Computed values

[TPSS] CrPd2O6, neutral antisite Cr on the Pd sublattice in a sheet, 27-atom cell, from the pure elements (remark: doubtful: it includes the strain energy of another functional's geometry): defect formation enthalpy ΔHf = -4.03 eV